According to r2SCAN on r2SCAN+rVV10 geometries, a Cl atom (in Cl4Hf; bonded to Hf; Cl-Hf 2.37 Å) of reacted HfCl4 (turned into Cl4H2HfS (with H2S from the slab, on S and Zn)) on zb-ZnS(110) with one H2S per outermost Zn, 1/3 dissociated into SH + H (adsorbate coverage of 0.82 per nm²) (remark: the surface is metastable, as it has a lower form; other products may be lower) has a Bader charge of Cl (ground state) of -0.64 e, a Bader charge of Cl (with the core hole, counting its charge) of 0.05 e and an adsorbate's gain of Bader electrons with the core hole (which overstates the charge transfer) of 0.18.
At the r²SCAN level, an In atom (bonded to 6 O; to 5 O without the defect; 2.96 Å from the defect) at an O vacancy holding two H (charge +2; as one H on metal and a hydroxyl; the missing O was bonded to 2 In and 2 Zn; nearest metals Zn at 2.2 Å, In at 2.2 Å, Zn at 2.3 Å, In at 2.6 Å and In at 2.9 Å) in amorphous indium-zinc oxide (2:1 In:Zn) (remark: such values missed their lab check, which had only other elements; a learned potential made the glass; includes a lasting rearrangement of the glass) shows a quadrupole coupling C_Q of ¹¹⁵In of 380 MHz and a field-gradient asymmetry η of 0.09.
According to r²SCAN, chromium interstitial migration in titanium monosilicide (TiSi) (Pnma) (axes b < c < a) has a Bader charge of Cr (in the lowest state) of -0.41 e, a magnetic moment of Cr (in the lowest state) of 0.26 μB, a relaxation volume (in the lowest state) of 16.9 Å³, a shortest Cr-Ti distance (in the lowest state) of 2.26 Å and a shortest Cr-Si distance (in the lowest state) of 2.28 Å.
At the r2SCAN on HSE06 geometries level, Mg(In)–P(In) in zinc-blende indium phosphide (F-43m) (charge 0, spin 1/2, about C1 symmetry, nucleus: In with 4 P at 2.54 to 2.61 Å, 6.43 Å from the atom with the most spin) shows a net spin on the atom (in its Voronoi cell) of 0.016 electrons.
According to r2SCAN+rVV10, the band of the antisymmetric Si-C stretch of CH3 bonded to Si (mixed with the rock of CH3 bonded to Si; skeletal bend at Si bonded to two C and two N; the higher in wavenumber of 2 such; one mode per cell) at the reacting site after the step N-H* + SiMe3(NMe2) → N-SiMe2(NMe2)* + CH4 on β-Si3N4(0001) (NH2: 6.0 nm⁻², NH: 6.0 nm⁻²) (1.5 nm² supercell) (remark: not checked against measurements; the product may have lower forms) has an infrared intensity (per cell, field normal to the surface) of 9.5 km/mol.
According to r2SCAN with HSE06 band edges, Cr(Mg) in MgZn3Se4 (P-43m) (chemically ordered alloy, growth conditions giving the lowest formation energy, Δμ(Cr) = 0 eV, Δμ(Mg) = -1.47 eV with respect to elemental Cr and Mg) (remark: not checked against measurements) has a formation energy with Fermi level at valence band top (charge +2) of -0.46 eV, a formation energy with Fermi level at valence band top (charge +1) of -0.18 eV, a formation energy with Fermi level at valence band top (charge 0) of 0.79 eV, a formation energy with Fermi level at valence band top (charge -1) of 3.01 eV and a formation energy with Fermi level in mid gap of 0.79 eV.
At the r2SCAN+rVV10 level, the band of the antisymmetric C-H stretch of CH2 bonded to C and Ir (one mode per cell) at the reacting site after the step ZnEt2 → ZnEt* + Et* on bare Ir(111) (1.0 nm² cell) (remark: the product may have lower forms) shows a mean length of the stretching bonds of 1.095 Å.
At the r2SCAN molecular dynamics level, one impact of a neutral 25 eV H atom on rearranged form of amorphous Al2O3 with F (incident along the normal, on a line that passes 1.32 Å from F 0.7 Å above the top and 1.45 Å from Al 0.5 Å below the top, slab at 0 K, depths below the host's highest atom, negative above it) (remark: one trajectory, not a mean; a learned potential made the glass) shows a gain in potential energy (at 5.7 fs) of 3.82 eV, a gain in potential energy (at 6.5 fs) of 12.67 eV, a gain in potential energy (at 10.3 fs) of 4.02 eV, a gain in potential energy (at 13.4 fs) of 1.87 eV, a gain in potential energy (at 16.4 fs) of 2.20 eV and a gain in potential energy (at 20.3 fs) of 1.91 eV.